DFT results

TeS2 (R-3m) by LDA -> lowest Γ-point phonon frequency excluding acoustic modes (imaginary reported as negative) 108.8 cm^-1
LuAlCO (R-3m) by PBEsol -> lowest Γ-point phonon frequency excluding acoustic modes (imaginary reported as negative) 75.95 cm^-1, ⟨ε∞⟩ 8.575, polarization-averaged long-wavelength refractive index 2.928